First-principles data

Formula; Symmetry; Functional; Mean atomic volume [A^3/atom]
monoclinic PdRhNi; No. 8; r²SCAN; 13.3
monoclinic GaCuLa; No. 12; r²SCAN; 21.5
monoclinic C16H14N2OS2; No. 5; r²SCAN+rVV10; 11.0
tetragonal ZnLiRbO2; No. 119; r²SCAN; 14.0
orthorhombic GaRu2CaC; No. 63; r²SCAN; 15.8
hexagonal Zn6Au4Y; No. 187; r²SCAN; 17.5
cubic Mn2CrV; No. 225; r²SCAN; 13.8
tetragonal Nb2EuRb2O7; No. 139; r²SCAN; 15.0